DFT results

When the etch step (*Si)SiHCl2 + HF(g) + H2O(g) → *SiH + H2O(g) + SiHCl2F(g) (HF breaking the last Si-Si back bond, with H2O as the proton's relay) on H-covered Si(111) with one adatom bound to each topmost Si (1.15 nm² cell) is calculated with r2SCAN+rVV10 (remark: its k-points omit Γ, so the gap may be too wide), the calculated band gap of the thin slab before the reaction step, including surface states is 1.43 eV, the calculated electronic gap of the thin slab model at the TS geometry, counting surface states is 1.44 eV and the calculated E_g (thin slab with surface states, after the step, any gaseous product desorbed) is 1.43 eV.
When the etch step (*O)3SiF + MeOH(g) → (*O)2SiF(OCH3) + *OH (MeOH breaking the Si-O back bond) on amorphous SiO2 slab terminated with OH at an areal density of 4.1 nm⁻² (at the Si that starts bonded to F at 1.58, O at 1.60, O at 1.61 and O at 1.63 Å, whose 1.63 Å bond breaks, 1.45 nm² cell) is calculated with HSE06-D3(BJ)//r2SCAN+rVV10 (remark: one patch of a glass that a learned potential made; one site of one small amorphous model; the reference surface relaxed to a lower form; the surface is metastable, as it has a lower form), the calculated band gap of the thin slab before the reaction step, including surface states is 7.35 eV, the position of the slab's highest filled level prior to reaction, with the vacuum level set to zero is -9.27 eV, the energy of the lowest unoccupied state of the initial slab, referenced to vacuum is -1.92 eV, the calculated electronic gap of the thin slab model at the TS geometry, counting surface states is 7.32 eV and the calculated electronic band gap of the product-adsorbed thin slab, with surface states included is 7.53 eV.
We ran HSE06-D3(BJ)//r2SCAN+rVV10 on the etch step NF3(g) → 3 F (each on 1 Si) + N (on 1 N), with the surface's Si-N parted (NF3 breaking its N-F bond) on bare β-Si3N4(0001) (1.50 nm² cell) (remark: the surface is metastable, as it has a lower form) and found that its calculated band gap of the thin slab before the reaction step, including surface states is 3.77 eV, its position of the slab's highest filled level prior to reaction, with the vacuum level set to zero is -6.76 eV, its energy of the lowest unoccupied state of the initial slab, referenced to vacuum is -2.99 eV and its calculated electronic band gap of the product-adsorbed thin slab, with surface states included is 2.88 eV.